Q: What does SevenNet-0 (machine-learned potential) give for the beryllium mercury cadmium sulfide BeHgCdS3 [Imm2]?
A: The bulk modulus B0 is 61 GPa.

Task: estimate the PET-OMat-S (machine-learned potential) result for the Zr-V-Ga compound ZrVGa [I4/mmm].
Answer: bulk modulus B0 124 GPa

Q: What does HSE06 give for the W-Zn-Ga compound WZn2Ga [P4/mmm]?
A: The bulk modulus B0 is 155 GPa.

Task: estimate the MACE-MPA-0 (machine-learned potential) result for Na2Li2SrP2 [R-3m].
Answer: bulk modulus B0 42 GPa

Task: estimate the LDA result for the Pd-Sn compound PdSn2 [Fm-3m].
Answer: bulk modulus B0 101 GPa

Q: What does PBEsol give for the Mn-Ti-Nb-Au compound MnTiNbAu [P4mm]?
A: The bulk modulus B0 is 156 GPa.

Q: What does LC-ωPBE give for Cu2GaBS4 [I-4]?
A: The bulk modulus B0 is 111 GPa.

Q: What does PBEsol give for the scandium gallium zirconium nitride ScGa2Zr3N6 [C2/m]?
A: The bulk modulus B0 is 218 GPa.

Q: What does PET-OMAD-S (machine-learned potential) give for MgAg2GeS4 [P-42m]?
A: The bulk modulus B0 is 62 GPa.

Task: estimate the PBEsol result for CaPd2PAs [I4mm].
Answer: bulk modulus B0 112 GPa

Q: What does PBEsol give for the Li-La-Sc-Cd compound LiLaScCd [F-43m]?
A: The bulk modulus B0 is 46 GPa.

Q: What does PBEsol give for the Zr-Pd compound ZrPd3 [I4/mmm]?
A: The bulk modulus B0 is 192 GPa.

Task: estimate the PET-MAD-S 1.6 (machine-learned potential) result for SnHfSi2O8 [Cmm2].
Answer: bulk modulus B0 242 GPa

Task: estimate the GFN1-xTB (tight binding) result for Ga5P2As2Sb [R3m].
Answer: bulk modulus B0 61 GPa

Q: What does HSE06 give for the Ba-La-Pd-Ga compound BaLaPd2Ga2 [P-3m1]?
A: The bulk modulus B0 is 55 GPa.

Task: estimate the MACE-MPA-0 (machine-learned potential) result for the strontium cadmium tin oxide SrCdSn2O6 [R3].
Answer: bulk modulus B0 115 GPa